DFT results

BaSrZnP2 (space group Cmc21) | HSE06+SOC | undoped carriers of each sign (600 K) 1.4e+14 per cm³ | undoped carriers of each sign (900 K) 2e+16 per cm³
wurtzite zinc oxide (space group #186) | r2SCAN+SOC (remark: The undoped crystal's own electrons and holes change the coefficient by 10 μV/K or more up to 10¹⁸ per cm³ at 900 K, and the second set's often at heavier doping and lower temperature too. Those values hang on the gap, and on giving electrons and holes the same relaxation time. r2SCAN usually makes a gap too narrow. HSE06 gives these bands a gap of 2.52 eV) | undoped carriers of each sign (900 K) 3.5e+16 per cm³
Tl₃VSe₄ (space group #217) | r2SCAN+SOC | undoped carriers of each sign (900 K) 2.8e+16 per cm³
Sc2GeTe4 (space group C2/m) | HSE06+SOC | undoped carriers of each sign (300 K) 4e+13 per cm³ | undoped carriers of each sign (600 K) 9.3e+16 per cm³ | undoped carriers of each sign (900 K) 1.7e+18 per cm³
RbMo₃Se₃ (space group #176) | HSE06+SOC | undoped carriers of each sign (300 K) 3.5e+19 per cm³ | undoped carriers of each sign (600 K) 5.5e+19 per cm³ | undoped carriers of each sign (900 K) 7.7e+19 per cm³
CdSnSb2 (space group I-42d) | r2SCAN+SOC (remark: The undoped crystal's own electrons and holes change the coefficient by 10 μV/K or more up to 10¹⁹ per cm³ at 300 K, up to 10¹⁹ at 600 K and up to 10²⁰ at 900 K, and the second set's often at heavier doping and lower temperature too. Those values, of which some even have their sign reversed, hang on the gap, and on giving electrons and holes the same relaxation time. r2SCAN usually makes a gap too narrow) | undoped carriers of each sign (300 K) 5.7e+17 per cm³ | undoped carriers of each sign (600 K) 2.8e+18 per cm³ | undoped carriers of each sign (900 K) 1e+19 per cm³
LiRh₂Si₂ (space group #127) | r2SCAN+SOC (remark: The undoped crystal's own electrons and holes change the coefficient by 10 μV/K or more up to 10²¹ per cm³ at 300 K, up to 10²¹ at 600 K and up to 10²¹ at 900 K, and the second set's often at heavier doping and lower temperature too. Those values hang on the overlap, and on giving electrons and holes the same relaxation time. HSE06 gives these bands no gap) | undoped carriers of each sign (300 K) 7.3e+21 per cm³ | undoped carriers of each sign (600 K) 7.3e+21 per cm³ | undoped carriers of each sign (900 K) 7.3e+21 per cm³
Ba₂Ca₂BiAsO (space group #107) | HSE06+SOC | undoped carriers of each sign (300 K) 2.1e+15 per cm³ | undoped carriers of each sign (600 K) 3.3e+17 per cm³ | undoped carriers of each sign (900 K) 2.4e+18 per cm³
GeSi2As3 (space group C2/m) | HSE06+SOC | undoped carriers of each sign (600 K) 5.3e+14 per cm³ | undoped carriers of each sign (900 K) 5.2e+16 per cm³
CaAuScSe3 (space group P21/m) | r2SCAN+SOC (remark: The undoped crystal's own electrons and holes change the coefficient by 10 μV/K or more up to 10¹⁹ per cm³ at 300 K, up to 10²⁰ at 600 K and up to 10²⁰ at 900 K, and the second set's often at heavier doping and lower temperature too. Those values hang on the gap, and on giving electrons and holes the same relaxation time. r2SCAN usually makes a gap too narrow. HSE06 gives these bands a gap of 0.18 eV) | undoped carriers of each sign (300 K) 1.5e+19 per cm³ | undoped carriers of each sign (600 K) 5e+19 per cm³ | undoped carriers of each sign (900 K) 9.1e+19 per cm³
Cu₂AuSbS₄ (space group #121) | HSE06+SOC | undoped carriers of each sign (300 K) 7.4e+15 per cm³ | undoped carriers of each sign (600 K) 6.6e+17 per cm³ | undoped carriers of each sign (900 K) 5.1e+18 per cm³
Sr2PdZrO6 (space group P21/c) | r2SCAN+SOC (remark: The undoped crystal's own electrons and holes change the coefficient by 10 μV/K or more up to 10¹⁸ per cm³ at 900 K, and the second set's often at heavier doping and lower temperature too. Those values hang on the gap, and on giving electrons and holes the same relaxation time. r2SCAN usually makes a gap too narrow. HSE06 gives these bands a gap of 2.92 eV) | undoped carriers of each sign (900 K) 4.1e+16 per cm³
BiCuSe₂ (space group #62) | r2SCAN+SOC (remark: The undoped crystal's own electrons and holes change the coefficient by 10 μV/K or more up to 10¹⁹ per cm³ at 600 K and up to 10²⁰ at 900 K, and the second set's often at heavier doping and lower temperature too. Those values, of which some even have their sign reversed, hang on the gap, and on giving electrons and holes the same relaxation time. r2SCAN usually makes a gap too narrow. HSE06 gives these bands a gap of 0.75 eV) | undoped carriers of each sign (300 K) 4.3e+16 per cm³ | undoped carriers of each sign (600 K) 6e+18 per cm³ | undoped carriers of each sign (900 K) 4.1e+19 per cm³
hexagonal tungsten trioxide (space group #191) | r2SCAN+SOC (remark: The undoped crystal's own electrons and holes change the coefficient by 10 μV/K or more up to 10¹⁸ per cm³ at 600 K and up to 10¹⁹ at 900 K, and the second set's often at heavier doping and lower temperature too. Those values, of which some even have their sign reversed, hang on the gap, and on giving electrons and holes the same relaxation time. r2SCAN usually makes a gap too narrow. HSE06 gives these bands a gap of 1.68 eV) | undoped carriers of each sign (600 K) 3.3e+16 per cm³ | undoped carriers of each sign (900 K) 1.2e+18 per cm³
iridium disulfide (IrS₂) (space group #62) | HSE06+SOC | undoped carriers of each sign (600 K) 6.7e+15 per cm³ | undoped carriers of each sign (900 K) 4.9e+17 per cm³
BaAs₂ (space group #7) | r2SCAN+SOC (remark: The undoped crystal's own electrons and holes change the coefficient by 10 μV/K or more up to 10¹⁹ per cm³ at 600 K and up to 10²⁰ at 900 K, and the second set's often at heavier doping and lower temperature too. Those values, of which some even have their sign reversed, hang on the gap, and on giving electrons and holes the same relaxation time. r2SCAN usually makes a gap too narrow. HSE06 gives these bands a gap of 0.82 eV) | undoped carriers of each sign (300 K) 1.9e+15 per cm³ | undoped carriers of each sign (600 K) 1e+18 per cm³ | undoped carriers of each sign (900 K) 1.1e+19 per cm³